[transition-state theory on rev-vdW-DF2//r2SCAN+rVV10] methylated amorphous SiO2 (a model of SiOCH), with 2.8 Si-CH3 and 1.4 OH per nm², reaction [C5H9N2]* + RuO4 → [C5H9N2]O2RuO2* at a full inhibitor layer of 1,3-dimethylimidazol-2-ylidene (bound by IMe + H* → C5H9N2*; 0.7 per nm²), 1.45 nm² cell, gas at 10 Pa (remark: not checked against measurements; an unconfirmed saddle; one patch of a glass that a learned potential made; the slab may have a lower form; with estimated vibrations): Arrhenius activation energy of the reaction from the adsorbed state (250 °C) = 0.61 eV, log10 of the rate constant of the reaction from the adsorbed state in s⁻¹ (250 °C) = 6.0, log10 of the forward rate per site in s⁻¹, ignoring the reverse reaction (250 °C) = -2.9
[transition-state theory on HSE06-D3(BJ)//r2SCAN+rVV10] OH- and NH-terminated β-Si3N4(0001) (6.0 OH/nm², 6.0 NH/nm²), reaction O-H* + Hf(OiPr)4 → O-Hf(OiPr)3* + iPrOH (Hf(OiPr)4 = tetraisopropoxohafnium), surface cell area 1.50 nm², p = 10 Pa (remark: r2SCAN+rVV10 missed its lab check on sticking probabilities; the slab has a lower form): Arrhenius activation energy of the reaction from the adsorbed state (250 °C) = 0.33 eV, log10 of the rate constant of the reaction from the adsorbed state in s⁻¹ (250 °C) = 9.6, log10 of the reverse rate constant in s⁻¹ (250 °C) = 10.3, log10 of the reaction probability per collision (250 °C) = 0.0
[transition-state theory on ωB97M-V//r2SCAN+rVV10] a-Al2O3 with a surface OH coverage of 7.2 per nm², reaction O-H* + InCp → O-In* + CpH (InCp = (cyclopentadienyl)indium), surface cell area 1.11 nm², p = 10 Pa (remark: r2SCAN+rVV10 missed its lab check on sticking probabilities; one patch of a glass that a learned potential made; the adsorbed molecule has a nearly broken bond; the slab has a lower form): Arrhenius activation energy of the reaction from the adsorbed state (250 °C) = 0.94 eV, log10 of the rate constant of the reaction from the adsorbed state in s⁻¹ (250 °C) = 4.1
[transition-state theory on HSE06-D3(BJ)//r2SCAN+rVV10] a-InGaZnO4 with a surface OH coverage of 6.9 per nm², reaction [C6H6N]* + MoO2Cl2 → Cl* + [C6H6N]MoO2Cl at a full inhibitor layer of aniline (bound by aniline + OH* → C6H6N* + H2O; 4.3 per nm²), surface cell area 1.16 nm², p = 10 Pa (remark: not checked against measurements; from a constrained structure, not a true saddle; one patch of a glass that a learned potential made; the slab has a lower form; with estimated vibrations): Arrhenius activation energy of the reaction from the adsorbed state (400 °C) = 0.86 eV, log10 of the rate constant of the reaction from the adsorbed state in s⁻¹ (400 °C) = 6.2, log10 of the reverse rate constant in s⁻¹ (400 °C) = 4.2, log10 of the reaction probability per collision (400 °C) = -5.8
[transition-state theory on HSE06-D3(BJ)//r2SCAN+rVV10] amorphous Si2N2O slab bearing NH2 (1.7 nm⁻²), OH (3.4 nm⁻²) and NH (3.4 nm⁻²), reaction O-H* + SnCl4 → O-SnCl3* + HCl, surface cell area 1.18 nm², p = 10 Pa (remark: r2SCAN+rVV10 missed its lab check on sticking probabilities; its edge-sharing tetrahedra may be unusually reactive; one patch of a glass that a learned potential made; the slab has a lower form; with estimated vibrations): Arrhenius activation energy of the reaction from the adsorbed state (250 °C) = 0.84 eV, log10 of the rate constant of the reaction from the adsorbed state in s⁻¹ (250 °C) = 4.4, log10 of the reverse rate constant in s⁻¹ (250 °C) = 11.4, log10 of the reaction probability per collision (250 °C) = -2.1
[transition-state theory on optB88-vdW//r2SCAN+rVV10] Cu2O(100) with 5.6 bridging OH/nm² (model of native copper oxide), reaction O-H* + MoCl5 → O-MoCl4* + HCl at a full inhibitor layer of acetylacetone (enol) (bound by Hacac + OH* → C5H7O2* + H2O; 2.8 per nm²), less one molecule per cell,, surface cell area 1.43 nm², p = 10 Pa (remark: not checked against measurements; an unconfirmed saddle; with estimated vibrations): Arrhenius activation energy of the reaction from the adsorbed state (400 °C) = 0.94 eV, log10 of the rate constant of the reaction from the adsorbed state in s⁻¹ (400 °C) = 6.2, log10 of the reaction probability per collision (400 °C) = 0.0
[transition-state theory on optB88-vdW//r2SCAN+rVV10] clean C54-TiSi2(001), reaction MoO2Cl2 → MoO2Cl* + Cl* at a full inhibitor layer of butanal (bound by butanal → C4H7O* + H*; 3.8 per nm²), less one molecule per cell,, surface cell area 1.57 nm², p = 10 Pa (remark: not checked against measurements; an unconfirmed saddle; the inhibitors move aside, over an unknown barrier; the slab has a lower form; with estimated vibrations): Arrhenius activation energy of the reaction from the adsorbed state (400 °C) = 0.84 eV, log10 of the rate constant of the reaction from the adsorbed state in s⁻¹ (400 °C) = 7.0, log10 of the forward rate per site in s⁻¹, ignoring the reverse reaction (400 °C) = 4.2
[transition-state theory on rev-vdW-DF2//r2SCAN+rVV10] TiN(111) with a full monolayer of O at the next-layer N lattice sites and 1/3 ML H bonded to O, reaction O-H* + HfCp2Me2 → O-Hf(C5H5)2Me* + CH4 (HfCp2Me2 = bis(cyclopentadienyl)dimethylhafnium), surface cell area 0.93 nm², p = 10 Pa (remark: this method missed its lab check on sticking probabilities; a higher saddle may lie on the way): Arrhenius activation energy of the reaction from the adsorbed state (250 °C) = 0.63 eV, log10 of the rate constant of the reaction from the adsorbed state in s⁻¹ (250 °C) = 6.9, log10 of the reaction probability per collision (250 °C) = -4.1
[transition-state theory on r2SCAN+rVV10] a-HfO2 with a surface OH coverage of 6.7 per nm², reaction O-H* + Hf(NMe2)4 → O-Hf(NMe2)3* + HNMe2 (Hf(NMe2)4 = tetrakis(dimethylamido)hafnium) at a full inhibitor layer of pyrrole (bound by pyrrole + OH* → C4H4N* + H2O; 3.3 per nm²), less one molecule per cell,, surface cell area 1.19 nm², p = 10 Pa (remark: not checked against measurements; from a constrained structure, not a true saddle; one patch of a glass that a learned potential made; the top may be a constrained point on the way into the layer; with estimated vibrations): Arrhenius activation energy of the reaction from the adsorbed state (250 °C) = 0.23 eV, log10 of the prefactor of the reaction from the adsorbed state in s⁻¹ (250 °C) = 7.5, log10 of the rate constant of the reaction from the adsorbed state in s⁻¹ (250 °C) = 5.3, log10 of the reverse rate constant in s⁻¹ (250 °C) = -0.3, log10 of the reaction probability per collision (250 °C) = -3.4
[transition-state theory on HSE06-D3(BJ)//r2SCAN+rVV10] hydroxylated monoclinic ZrO2(-111), with 4.5 bridging OH per nm², reaction [C4H10O3P]H* + Ru(EtCp)2 → [C4H10O3P]Ru(EtCp)* + EtCpH (Ru(EtCp)2 = bis(ethylcyclopentadienyl)ruthenium) at a full inhibitor layer of butylphosphonic acid (bound by BuPO3H2 + OH* → PC4H10O3* + H2O; 4.5 per nm²), less one molecule per cell,, 1.33 nm² cell, gas at 10 Pa (remark: not checked against measurements; from a constrained structure, not a true saddle; the reference layer relaxed to a lower form; with estimated vibrations): Arrhenius activation energy of the reaction from the adsorbed state (250 °C) = 3.12 eV, log10 of the rate constant of the reaction from the adsorbed state in s⁻¹ (250 °C) = -17.6, log10 of the reverse rate constant in s⁻¹ (250 °C) = 3.2, log10 of the reaction probability per collision (250 °C) = -27.6
[transition-state theory on rev-vdW-DF2//r2SCAN+rVV10] bare Mo(110) surface, reaction Et2S → C4H9S* + H* (by C-H scission; Et2S = diethyl sulfide), surface cell area 1.12 nm², p = 10 Pa (remark: this method missed its lab check on sticking probabilities): Arrhenius activation energy of the reaction from the adsorbed state (250 °C) = 0.47 eV, log10 of the rate constant of the reaction from the adsorbed state in s⁻¹ (250 °C) = 8.4, log10 of the reverse rate constant in s⁻¹ (250 °C) = 3.6, log10 of the reaction probability per collision (250 °C) = 0.0
[transition-state theory on r2SCAN+rVV10] clean (100)-oriented TiC surface, reaction HfCl4 → HfCl3* + Cl* at a full inhibitor layer of butanethiol (bound by BuSH → C4H9S* + H*; 2.5 per nm²), surface cell area 1.21 nm², p = 10 Pa (remark: not checked against measurements; an unconfirmed saddle; with estimated vibrations): Arrhenius activation energy of the reaction from the adsorbed state (250 °C) = 1.04 eV, log10 of the prefactor of the reaction from the adsorbed state in s⁻¹ (250 °C) = 13.1, log10 of the rate constant of the reaction from the adsorbed state in s⁻¹ (250 °C) = 3.1, log10 of the reverse rate constant in s⁻¹ (250 °C) = 9.8, log10 of the forward rate per site in s⁻¹, ignoring the reverse reaction (250 °C) = 3.0